Simulation summary

At the r²SCAN level, C interstitial at the C-core 30° basal Shockley partial dislocation in SiC (space group P6_3mc) (4H polytype, Burgers vector 1/3⟨1-100⟩, line along ⟨11-20⟩, glide plane (0001), core structure: glide set, with its core atoms paired along the line, one defect per 12.3 Å of line) (remark: not checked against measurements) shows a charge transition level ε(+1/0) at the dislocation core, relative to the bulk VBM of 0.93 eV, a bulk defect level (+2/+1) above E_v of 0.63 eV, a bulk defect level (+1/0) above E_v of 1.13 eV, a bulk defect level (0/-1) above E_v of 2.22 eV and a bulk defect level (-1/-2) above E_v of 2.32 eV.

At the r²SCAN level, O on N's site at the threading screw (c-type) dislocation in GaN (space group P63mc) (Burgers vector [0001], line along [0001], lowest core structure found, one defect per 10.4 Å of line) (remark: not checked against measurements) shows a charge transition level ε(+1/-1) at the dislocation core, relative to the bulk VBM of 1.82 eV.

According to r²SCAN, C on Ga's site at the As core of the 90° Shockley partial in GaAs (space group F-43m) (Burgers vector 1/6⟨112⟩, line along ⟨110⟩, glide plane (111), core structure: glide set, with the double-period reconstruction, one defect per 16.0 Å of line) (remark: not checked against measurements; includes the potential of a charged line, which depends on the cell) has a charge transition level ε(+1/-1) at the dislocation core, relative to the bulk VBM of 0.25 eV and a charge transition level ε(-1/-3) at the dislocation core, relative to the bulk VBM of 0.52 eV.

At the r²SCAN level, N interstitial at the 90° Shockley partial dislocation in Si (space group Fd-3m) (Burgers vector 1/6⟨112⟩, line along ⟨110⟩, glide plane (111), core structure: glide set, with the single-period reconstruction, one defect per 15.4 Å of line) (remark: not checked against measurements) shows a charge transition level ε(0/-1) at the dislocation core, relative to the bulk VBM of 0.43 eV, a bulk defect level (+1/0) above E_v of 0.24 eV and a bulk defect level (0/-1) above E_v of 0.57 eV.